Simulation summary

formula & symmetry & theory & density of states within about 0.2 eV of the Fermi level [states/eV per atom] \\
\hline
CaIn2Sb & P4/mmm & DFT-LDA & 0.427 \\